Computed values

crystal  symmetry  theory  result
In4ZnSr  Cmcm, No. 63  DFT-r2SCAN  Zn–In nearest-neighbor distance 2.78 Å; In–In nearest-neighbor distance 2.99 Å; Sr–In nearest-neighbor distance 3.38 Å
MgCu2Si4O12  P-1, No. 2  DFT-r2SCAN  Si–O nearest-neighbor distance 1.61 Å; Cu–O nearest-neighbor distance 1.79 Å; Mg–O nearest-neighbor distance 2.00 Å
GaCu2Se2S  Cc, No. 9  DFT-r2SCAN  Cu–S nearest-neighbor distance 2.28 Å; Ga–S nearest-neighbor distance 2.33 Å; Cu–Se nearest-neighbor distance 2.37 Å
La7S  Cmcm, No. 63  DFT-r2SCAN  La–S nearest-neighbor distance 2.96 Å; La–La nearest-neighbor distance 3.65 Å
RaMn2O9P2  C2, No. 5  r2SCAN+U  P–O nearest-neighbor distance 1.53 Å; Mn–O nearest-neighbor distance 1.83 Å; Ra–O nearest-neighbor distance 2.86 Å
ScZrSnC  P63mc  DFT-r2SCAN  Zr–C nearest-neighbor distance 2.30 Å; Sc–C nearest-neighbor distance 2.31 Å; Zr–Sn nearest-neighbor distance 3.11 Å
Ga3Ag2Ba2  C2/m, No. 12  DFT-r2SCAN  Ga–Ga nearest-neighbor distance 2.54 Å; Ag–Ga nearest-neighbor distance 2.75 Å; Ba–Ag nearest-neighbor distance 3.25 Å
Sr3ZrTi2O9  P-3m1  DFT-r2SCAN  Ti–O nearest-neighbor distance 1.94 Å; Zr–O nearest-neighbor distance 2.07 Å; Sr–O nearest-neighbor distance 2.77 Å
TiV5Pd2  P-4m2  DFT-r2SCAN  V–V nearest-neighbor distance 2.41 Å; Ti–V nearest-neighbor distance 2.43 Å; V–Pd nearest-neighbor distance 2.70 Å
U2CeO6  Immm, No. 71  r2SCAN+U  U–O nearest-neighbor distance 2.34 Å; Ce–O nearest-neighbor distance 2.39 Å
Pa2MnSeS4  C2/m, No. 12  DFT-r2SCAN  Mn–S nearest-neighbor distance 2.55 Å; Pa–S nearest-neighbor distance 2.73 Å; Pa–Se nearest-neighbor distance 2.89 Å
Cu4Pt3  Imm2, No. 44  DFT-r2SCAN  Cu–Cu nearest-neighbor distance 2.49 Å; Pt–Cu nearest-neighbor distance 2.55 Å
MgRa2As2  Ibam, No. 72  r2SCAN+rVV10  Mg–As nearest-neighbor distance 2.69 Å; Ra–As nearest-neighbor distance 3.44 Å
ThGa2  I41/amd  DFT-r2SCAN  Ga–Ga nearest-neighbor distance 2.44 Å; Th–Ga nearest-neighbor distance 3.24 Å
Ir2B3  C2/m, No. 12  DFT-r2SCAN  B–B nearest-neighbor distance 1.82 Å; Ir–B nearest-neighbor distance 2.13 Å
ZrBaSe2S  P4/mmm, No. 123  r2SCAN+rVV10  Zr–S nearest-neighbor distance 2.49 Å; Zr–Se nearest-neighbor distance 2.63 Å; Ba–Se nearest-neighbor distance 3.62 Å
C13H11N3O2Os  P-1, No. 2  r2SCAN+rVV10  C–H nearest-neighbor distance 1.08 Å; C–O nearest-neighbor distance 1.16 Å; C–N nearest-neighbor distance 1.35 Å; Os–C nearest-neighbor distance 1.85 Å
Rh2Ca3Si2  Pbcm, No. 57  DFT-r2SCAN  Rh–Si nearest-neighbor distance 2.43 Å; Ca–Si nearest-neighbor distance 2.92 Å; Ca–Rh nearest-neighbor distance 2.93 Å
PtLiCl4  C2/c, No. 15  r2SCAN+rVV10  Pt–Cl nearest-neighbor distance 2.33 Å; Li–Cl nearest-neighbor distance 2.51 Å
TiPdAuAl  F-43m  DFT-r2SCAN  Pd–Al nearest-neighbor distance 2.73 Å; Ti–Au nearest-neighbor distance 2.73 Å
Al4RuCo3  P4/mmm, No. 123  DFT-r2SCAN  Co–Al nearest-neighbor distance 2.46 Å; Ru–Al nearest-neighbor distance 2.54 Å
PtNi6Sb  P-6m2, No. 187  DFT-r2SCAN  Ni–Ni nearest-neighbor distance 2.46 Å; Ni–Pt nearest-neighbor distance 2.58 Å; Ni–Sb nearest-neighbor distance 2.58 Å
Ni2MgO3  P-3m1, No. 164  r2SCAN+U  Mg–O nearest-neighbor distance 2.09 Å; Ni–O nearest-neighbor distance 2.10 Å
Fe11CrLa  Imm2, No. 44  DFT-r2SCAN  Cr–Fe nearest-neighbor distance 2.38 Å; Fe–Fe nearest-neighbor distance 2.38 Å; La–Fe nearest-neighbor distance 3.07 Å
CaYMn2O6  Pmn21  r2SCAN+U  Mn–O nearest-neighbor distance 1.93 Å; Y–O nearest-neighbor distance 2.26 Å; Ca–O nearest-neighbor distance 2.31 Å
Sn2CoLa2  C2/m, No. 12  DFT-r2SCAN  Co–Sn nearest-neighbor distance 2.66 Å; La–Co nearest-neighbor distance 3.22 Å
Al3Ta  Pmmn, No. 59  DFT-r2SCAN  Al–Al nearest-neighbor distance 2.69 Å; Ta–Al nearest-neighbor distance 2.69 Å
Cu2Na3SbO6  C2/m, No. 12  r2SCAN+U  Sb–O nearest-neighbor distance 1.98 Å; Cu–O nearest-neighbor distance 2.01 Å; Na–O nearest-neighbor distance 2.32 Å
LaCm(PO4)2  I-4m2, No. 119  DFT-r2SCAN  P–O nearest-neighbor distance 1.54 Å; dNN(Cm–O) 2.43 Å; La–O nearest-neighbor distance 2.45 Å
ZnPt12Fe3  P4/mmm, No. 123  DFT-r2SCAN  Fe–Pt nearest-neighbor distance 2.71 Å; Pt–Pt nearest-neighbor distance 2.74 Å; Pt–Zn nearest-neighbor distance 2.75 Å
MgCuLaS3  P21/m, No. 11  DFT-r2SCAN  Cu–S nearest-neighbor distance 2.31 Å; Mg–S nearest-neighbor distance 2.54 Å; La–S nearest-neighbor distance 2.89 Å
CuGdSi2  Cmcm, No. 63  DFT-r2SCAN  Si–Si nearest-neighbor distance 2.33 Å; Cu–Si nearest-neighbor distance 2.37 Å; Gd–Si nearest-neighbor distance 3.06 Å